Simulation summary

Within GGA-PBEsol, Pd diffusion along the Cu(111)/N-terminated WC-type TaN(0001) coincidence interface (4:3 coincidence cell, rotation angle 30°, TaN strained by -0.6% and -0.6%) (remark: the same calculation in r2SCAN missed its lab check; an idealized interface) is found to have an energy of the segregated solute minus that at its most stable site in bulk Cu of -0.03 eV.
Ag diffusion along the Σ17 (410)[001] symmetric tilt grain boundary in fcc Cu was studied in RPBE (remark: the same calculation in r2SCAN missed its lab check), where its energy of the segregated solute minus that at its most stable site in bulk Cu equals -0.73 eV.
migration of phosphorus in the plane of the coincidence interface between Cu(111) and the N-terminated (111) face of TiN (4:3 coincidence cell, rotation angle 30°, TiN strained by -2.4% and -2.4%) was studied in r²SCAN (remark: this method missed its lab check; an idealized interface), where its energy of the segregated solute minus that at its most stable site in bulk Cu equals -0.22 eV.
Sn diffusion along the coincidence interface of Cu(111) with Ta-terminated trigonal Ta2N(0001) (13:9 coincidence cell, rotation angle 13.9°, Ta2N strained by -1.2% and -1.2%) was studied in r²SCAN (remark: this method missed its lab check; an idealized interface), where its energy of the segregated solute minus that at its most stable site in bulk Cu equals -0.29 eV.
Zn diffusion along the coincidence interface of Cu(111) with bcc Ta(110) (surface cell ratio 14:10, misorientation 10.2°, Ta strain ε1 = 3.1%, ε2 = -2.7%) was studied in r²SCAN (remark: this method missed its lab check; an idealized interface), where its energy of the segregated solute minus that at its most stable site in bulk Cu equals -0.06 eV.